Calculated properties

Crystal; Symmetry; Case; Theory; Net magnetic moment [μB per atom]
Ca4Pt2FeNiN2; I4/mmm; -1.6% biaxial strain in the (001) plane; r2SCAN; 0.2